Ta2WTiC4 (space group I-4m2), (100) surface, 4.4 Å film / r2SCAN+SOC (remark: doubtful) / density of states within about 0.2 eV of the Fermi energy: 0.342 states/eV per atom